At the r²SCAN level, monoclinic Al2 O4 Sr1 (C2) shows a stiffness coefficient c11 of 147 GPa, a stiffness coefficient c12 of 74.6 GPa, a stiffness coefficient c13 of 52.2 GPa, a stiffness coefficient c22 of 136 GPa, a stiffness coefficient c23 of 44.8 GPa and a stiffness coefficient c33 of 150 GPa.

According to r2SCAN+rVV10 and HSE06, tetragonal Cl2 Cu1 H4 O4 Pb2 (P4mm) has a stiffness coefficient c11 of 93.5 GPa, a stiffness coefficient c12 of 26.5 GPa, a stiffness coefficient c13 of 22.2 GPa, a stiffness coefficient c33 of 53.8 GPa, a stiffness coefficient c44 of 11.2 GPa and a stiffness coefficient c66 of 18.1 GPa.

According to r2SCAN+rVV10 and r2SCAN, monoclinic Se2 Te1 (P2₁) has a stiffness coefficient c11 of 58.7 GPa, a stiffness coefficient c12 of 11.2 GPa, a stiffness coefficient c13 of 16.3 GPa, a stiffness coefficient c22 of 22.9 GPa, a stiffness coefficient c23 of 9.4 GPa and a stiffness coefficient c33 of 20.0 GPa.

According to r2SCAN+rVV10 and r2SCAN, tetragonal Cu4 Te4 Zr1 (I4̄2m) has a stiffness coefficient c11 of 87.1 GPa, a stiffness coefficient c12 of 42.4 GPa, a stiffness coefficient c13 of 46.1 GPa, a stiffness coefficient c33 of 97.2 GPa, a stiffness coefficient c44 of 32.4 GPa and a stiffness coefficient c66 of 39.6 GPa.

According to r²SCAN, orthorhombic Ca1 O6 Sn2 Sr1 (Pmn2₁) has a stiffness coefficient c11 of 282 GPa, a stiffness coefficient c12 of 100 GPa, a stiffness coefficient c13 of 106 GPa, a stiffness coefficient c22 of 280 GPa, a stiffness coefficient c23 of 115 GPa and a stiffness coefficient c33 of 267 GPa.

According to r²SCAN, Mg2GaSbO6 (R3) has a stiffness coefficient c15 of 11.8 GPa.

At the r2SCAN+rVV10 and r2SCAN level, orthorhombic Au2 Ba1 S4 Sn1 (C222₁) shows a stiffness coefficient c11 of 89.3 GPa, a stiffness coefficient c12 of 34.5 GPa, a stiffness coefficient c13 of 36.4 GPa, a stiffness coefficient c22 of 46.3 GPa, a stiffness coefficient c23 of 22.6 GPa and a stiffness coefficient c33 of 46.6 GPa.

According to r²SCAN, CsTaB2O6 (Pmn21) has a stiffness coefficient c44 of 5.4 GPa, a stiffness coefficient c55 of 97.9 GPa and a stiffness coefficient c66 of 10.2 GPa.

According to r²SCAN, orthorhombic Al5 As3 S3 (Pmm2) has a stiffness coefficient c44 of 28.8 GPa, a stiffness coefficient c55 of 43.1 GPa and a stiffness coefficient c66 of 15.2 GPa.

At the r2SCAN+rVV10 and r2SCAN level, trigonal Ge1 Hg1 S1 (P3m1) shows a stiffness coefficient c11 of 64.8 GPa, a stiffness coefficient c12 of 18.4 GPa, a stiffness coefficient c13 of 13.7 GPa, a stiffness coefficient c33 of 27.7 GPa, a stiffness coefficient c44 of 2.1 GPa and a stiffness coefficient c14 of -3.1 GPa.

At the r²SCAN level, monoclinic Ag1 As1 O2 (C2) shows a stiffness coefficient c11 of 80.4 GPa, a stiffness coefficient c12 of 36.9 GPa, a stiffness coefficient c13 of 41.2 GPa, a stiffness coefficient c22 of 72.5 GPa, a stiffness coefficient c23 of 30.5 GPa and a stiffness coefficient c33 of 74.8 GPa.

At the r2SCAN+rVV10 and r2SCAN level, orthorhombic Ba2 Bi1 In1 S5 (Cmc2₁) shows a stiffness coefficient c44 of 21.3 GPa, a stiffness coefficient c55 of 36.8 GPa and a stiffness coefficient c66 of 26.1 GPa.